Calculated properties

## tetragonal Hf2Co2Sn in P4/mbm
r2SCAN results
nearest neighbours (Co–Co): 2.41 Å
nearest neighbours (Hf–Co): 2.69 Å
nearest neighbours (Co–Sn): 2.83 Å